First-principles data

With r²SCAN, we obtain for ZnCd2S2Se (space group Cmc2_1, #36) a formation energy of -0.8 eV per atom.
With SCAN, we obtain for CoMoGe (space group P6_3/mmc, #194) (at 6 GPa) (remark: doubtful: it includes the strain energy of another functional's geometry) an enthalpy relative to the Pnma structure of 129.5 meV/atom.
With r²SCAN, we obtain for InSc2S (space group R-3m, #166) a formation energy of -1.3 eV per atom.
With PBEsol, we obtain for AlRh2W (space group P4/mmm, #123) an elastic Debye temperature of 471.1 K.
With PET-MAD-S 1.6 (machine-learned potential), we obtain for PbSnSeTe (space group P4mm) (+3% uniaxial strain along [001]) an energy relative to the unstrained cell of 4.951 meV/atom and a uniaxial stress, positive in tension of 1.469 GPa.
Calculations on Ni3PdZr3P4 (space group Pm, #6) with r²SCAN yield a density of states within about 0.4 eV of the Fermi level of 0.322 states/eV per atom.
With vdW-DF-cx, we obtain for TlMg5Ag4 (space group P4/mmm, #123) (on the lattice of Ag4Mg5Al) a density of states within about 0.2 eV of the Fermi level of 0.272 states/eV per atom.
With PBEsol, we obtain for Al4P2AsSb (space group P3m1, #156) (remark: doubtful) a mean electron effective mass of 0.36 electron masses.
Calculations on Cs2GeTe2 (space group Ibam, #72) with PET-OMAD-S+D3(BJ) (machine-learned potential) (remark: without LO-TO splitting) yield a highest zone-center phonon frequency of 165 cm⁻¹.
With revTPSS, we obtain for MgTi2C (space group R-3m) (+5.4% shear strain between [11-20] and [0001]) a calculated band gap of 0.0 eV.
With PBEsol, we obtain for Zn2HgBeTe4 (space group R3m, #160) a volume of 28 Å³ per atom.
With HSE06, we obtain for Al6ZnMgEu2 (space group C222, #21) (+3% biaxial strain in the (100) plane) a calculated band gap of 0.0 eV.
Calculations on Zn5MgS6 (space group C222, #21) (-3% uniaxial strain along [001], other dimensions held) with HSE06 yield a calculated smallest direct gap of 3.614 eV, a hole mass (harmonic mean over directions) of 0.490 m_e and a median energy of the optical transitions of 7.723 eV.
Calculations on Sc2TeS (space group R-3m) with PBEsol yield a volume of 20 Å³ per atom.
With PET-MAD-S 1.6+D3(BJ) (machine-learned potential), we obtain for BiIn4Ag2SbSe4 (space group C222, #21) a volume of 30 Å³ per atom.
Calculations on Y2Pd3ZnSi4 (space group P-4m2) (-1% biaxial strain in the (001) plane) with PBEsol yield a density of states within about 0.2 eV of the Fermi level of 0.312 states/eV per atom and a mean in-plane stress, positive in tension of -0.515 GPa.
With GW (G0W0@LDA), we obtain for cubic CsPbBr3 (space group Pm-3m) (-4.5% uniaxial strain along [001]) a calculated smallest direct gap of 2.060 eV.
Calculations on CoCa3O (space group Pm-3m, #221) with PET-OMat-S (machine-learned potential) yield a lowest optical phonon at the zone centre (negative if imaginary) of 100.5 cm⁻¹.
With PBEsol, we obtain for GaAgAu4 (space group Cmmm, #65) a volume of 17 Å³ per atom.
Calculations on SbGa5N5As (space group P3m1, #156) with LDA yield a density of states within about 0.4 eV of the Fermi level of 0.076 states/eV per atom.
Calculations on C20H24N4O10 (space group P-1, #2) with mTASK (remark: doubtful) yield a mean electron effective mass of 8.10 electron masses.
With r2SCAN+rVV10, we obtain for NbMoN2 (space group R-3m) (at 6 GPa) a density of states within about 0.2 eV of the Fermi level of 0.654 states/eV per atom and a mean Fermi velocity of 5.370 10⁵ m/s.
Calculations on Sn2HfBaO6 (space group P4mm, #99) with MACE-MPA-0 (machine-learned potential) yield a volume of 15 Å³ per atom.
Calculations on PtS (space group P42/mmc) with M06-SX yield a calculated band gap of 2.1 eV. In the lab, it shows an optical gap of 0.8 eV (300 K, direct).